Ge₂Si₃C₂ (space group R3m), at 3 GPa
functional: r2SCAN
change in volume: -2.486 %